First-principles data

Crystal & Space group & Method & Average bond length from Cd to its 2 closest atoms [Å] \\
\hline
monoclinic ZnCd₂NAs & P2₁/m & r²SCAN & 2.414 \\